First-principles data

Q: What does PET-OMAD-S (machine-learned potential) give for CaPb₂Te₃ (P3̄m1, No. 164) (with the lattice vectors of SrPb₂Te₃)?
A: The C44 is 31.10 GPa, the Poisson's ratio (Hill) is 0.253, the polycrystalline P-wave velocity is 3.022 km s⁻¹, the transverse wave speed c_T in a polycrystalline solid is 1.737 km s⁻¹ and the θ_D from elastic constants is 176.3 K.

Q: What does MACE-MPA-0 (machine-learned potential) give for InGa₅P₂As₄ (P3m1, No. 156)?
A: The C44 is 26.96 GPa, the Poisson's ratio (Hill) is 0.290, the Vickers hardness (empirical model) is 4.880 GPa, the polycrystalline P-wave velocity is 4.765 km s⁻¹, the transverse wave speed c_T in a polycrystalline solid is 2.592 km s⁻¹ and the θ_D from elastic constants is 299.6 K.

Task: estimate the PBEsol result for Cs2RuF6 (P-3m1).
Answer: C44 8.39 GPa, max. atomic spin moment m_s 1.258 μB, Poisson's ratio (Hill) 0.314, polycrystalline P-wave velocity 2.669 km s⁻¹, transverse wave speed c_T in a polycrystalline solid 1.391 km s⁻¹ and θ_D from elastic constants 175.4 K

Q: What does PET-MAD-S 1.6 (machine-learned potential) give for Pd4Cu3Pb (I4/mmm)?
A: The C44 is 62.38 GPa, the Poisson's ratio (Hill) is 0.353, the polycrystalline P-wave velocity is 4.077 km s⁻¹, the transverse wave speed c_T in a polycrystalline solid is 1.942 km s⁻¹ and the θ_D from elastic constants is 265.2 K.